{"formula": "cadmium tin oxide (CdSn3O4)", "sg": "Amm2", "case": "ultrathin sheet, 2 layers thick", "xc": "DFT-r2SCAN", "remark": "doubtful", "ionization energy [eV]": 5.21}
{"formula": "CdHfO3", "sg": "R3c", "case": "(11-20) surface, 11.0 Å film", "xc": "DFT-r2SCAN", "ionization energy [eV]": 6.55}
{"formula": "rutile stannic oxide", "case": "(100) face, film thickness 4.8 Å", "xc": "HSE06@PBE", "ionization energy [eV]": 9.37, "experiment": "SnO2 (P42/mnm): ionisation energy = 7.9 eV (valence band maximum relative to vacuum)"}
{"formula": "Cs2PdI6", "sg": "I4/mmm", "case": "(100) surface, 18.5 Å film", "xc": "DFT-PBE", "ionization energy [eV]": 5.88}
{"formula": "platinum tin molybdenum selenide (PtSnMoSe6)", "sg": "R3", "case": "ultrathin sheet, 2 layers thick", "xc": "HSEsol", "remark": "doubtful: the cells may differ in a second way, such as a distortion that only some of them made, so their differences needn't come from the stated change", "ionization energy [eV]": 5.78}
{"formula": "rubidium fluorosulfite (RbSO2F)", "sg": "P2_1/m", "case": "(001) face, film thickness 20.4 Å", "xc": "r2SCAN+rVV10", "ionization energy [eV]": 6.56}
{"formula": "S3SeSn2", "sg": "Cm", "case": "ultrathin sheet, 1L", "xc": "PBE+D3", "remark": "doubtful", "ionization energy [eV]": 6.50}
{"formula": "CuPt-ordered InGaAs2", "sg": "R3m", "case": "(11-20) surface, 4.2 Å film", "xc": "DFT-PBEsol", "ionization energy [eV]": 5.20}